DFT results

* wurtzite aluminium nitride in #186, nitrogen on the aluminum site (NAl), charge -1, spin 1/2, about Cs symmetry, nucleus: Al with 4 N at 1.87 to 1.95 Å, 2.33 Å from the atom with the most spin, mean of 2 alike: r²SCAN on HSE06 geometries quadrupole coupling eQVzz/h of ²⁷Al 4.91 MHz, net spin on the atom (in its Voronoi cell) 0.015 electrons